Formula & Symmetry & Case & Functional & Remark & Result \\
\hline
tetragonal Ca$_2$AlRuO$_6$ & No. 123 & - & r2SCAN & - & electron mass (in the ab plane) 3.4 m_e; electron mass (along c) 0.97 m_e \\
tetragonal PrNiSb$_2$ & No. 129 & Mössbauer signal from 121Sb nuclei & r2SCAN & - & mean isomer shift against InSb 0.22 mm/s \\
monoclinic CsVO(SO$_4$)$_2$ & No. 14 & - & r2SCAN & - & electrons per atom (filled shells, O 2p) 4.8; band centre from the valence band top (filled shells, O 2p) -2.80 eV \\
orthorhombic Ca$_2$ZnAs$_2$ & No. 72 & - & r2SCAN & - & gap slope with pressure -30.1 meV/GPa; calculated gap slope with log volume 1.68 eV; calculated least direct gap slope with log volume 1.45 eV; hydrostatic bulk modulus 55.8 GPa \\
Sn4AsTe3 & P4/mmm & - & r2SCAN+rVV10 & - & bulk modulus 51 GPa \\
orthorhombic Gd$_2$Ir$_3$Ge$_5$ & No. 72 & - & r2SCAN & - & resistivity times mean free path along worst axis 38.3 ×10⁻¹⁶ Ω m² \\
monoclinic Y$_8$CuAl$_2$ & No. 12 & - & r2SCAN & - & resistivity times mean free path along worst axis 44.7 ×10⁻¹⁶ Ω m²; spin polarisation of current -19 % \\
Y3Ge3Si2 & P-62m & - & r2SCAN & - & unscreened plasma energy of free electrons 3.56 eV; lowest plasmon 15.72 eV; sunlight absorbed by an opaque piece 43 %; daylight through a 10 nm film 18 %; width of hyperbolic range 0.00 eV; mean interband ε2 from 800 to 2500 nm 29 \\
orthorhombic Fe$_2$NiB & No. 62 & - & r2SCAN & - & shear modulus 89.0 GPa; Young's modulus 233 GPa; Poisson ratio 0.31; density 7.70 g/cm³; hydrostatic bulk modulus 202 GPa; universal anisotropy index 0.87 \\
hexagonal La$_3$WO$_6$Cl$_3$ & No. 176 & - & r2SCAN shifted to the HSE06 gap & - & refractive index at 589 nm (across c) 2.11; refractive index at 589 nm (along c) 2.20 \\
Rb2PuO4 & I4/mmm & - & r2SCAN+U & - & energy above hull 0.0 meV/atom; density 6.10 g/cm³ \\
V6GaAs & Pm-3 & - & r2SCAN & - & field gradient Vzz (V) -2.02 ×10²¹ V/m²; field gradient's asymmetry (V) 0.05; quadrupole coupling size (V) 2.54 MHz; highest NQR line (V) 0.544 MHz; field gradient Vzz (Ga) 0.00 ×10²¹ V/m²; field gradient Vzz (As) 0.00 ×10²¹ V/m² \\
triclinic RbH$_2$I$_3$O$_9$ & No. 1 & - & r2SCAN shifted to the HSE06 gap & - & refractive index at long wavelengths 1.92; electronic permittivity 3.67; refractive index at 589 nm 1.97; birefringence at long wavelengths 0.106; birefringence at 589 nm 0.120; Abbe number 25 \\
orthorhombic Sc$_4$Pt$_7$Si$_2$ & No. 55 & - & r2SCAN & metallic, and in good metals electrons carry most of the heat & bulk over shear modulus 2.37; longitudinal sound speed 4.70 km/s; transverse sound speed 2.44 km/s; mean sound speed 2.73 km/s; Debye temperature 321 K; minimum lattice thermal conductivity 0.83 W/(m K) \\
monoclinic Y$_6$PdAs$_2$Se$_3$ & No. 12 & - & r2SCAN & - & formation energy -1.8 eV/atom \\
hexagonal YHg$_2$ & No. 191 & - & r2SCAN & - & resistivity times mean free path along worst axis 18.1 ×10⁻¹⁶ Ω m²; spin polarisation of current 13 % \\
monoclinic C$_{10}$H$_{10}$Cl$_4$OTi$_2$ & No. 14 & - & HSE06 & - & calculated least direct gap 3.39 eV; calculated band gap with spin-orbit coupling 3.39 eV \\
monoclinic Sr$_3$AgBi$_3$ & No. 12 & - & r2SCAN+rVV10 & - & mean Bader charge (Sr) 1.37 e; mean Bader charge (Ag) -0.41 e; mean Bader charge (Bi) -1.23 e \\
Hf5Ga2Bi & I4/mcm & - & r2SCAN & - & mean Bader basin volume (Hf) 18.0 Å³; mean Bader basin volume (Ga) 21.6 Å³; mean Bader basin volume (Bi) 30.1 Å³ \\
triclinic Cu$_3$ZnV$_4$O$_{14}$ & No. 1 & - & r2SCAN & - & formation energy -2.0 eV/atom \\
rhombohedral V$_3$Ru$_4$Si & No. 166 & - & r2SCAN & - & magnetic moment 0.2 μB/atom \\
tetragonal BaAgIn$_2$Ge & No. 107 & - & r2SCAN & - & quadrupole coupling size (Ge) 10.3 MHz; highest NQR line (Ge) 1.71 MHz \\
monoclinic SrIBr$_2$ & No. 12 & - & r2SCAN+rVV10 & - & electron density of states mass 7.3 m_e; effective density of conduction states at 300 K 4.9e+20 per cm³; distance to the next conduction band 2.62 eV; hole mass 2.6 m_e; hole density of states mass 6.6 m_e; effective density of valence states at 300 K 4.2e+20 per cm³ \\
orthorhombic CuMnS$_2$ & No. 51 & - & r2SCAN & - & states at the Fermi level per eV per atom of its element (Cu 3d) 0.20; states at the Fermi level per eV per atom of its element (Mn 3d) 0.23; states at the Fermi level per eV per atom of its element (S 3p) 0.30 \\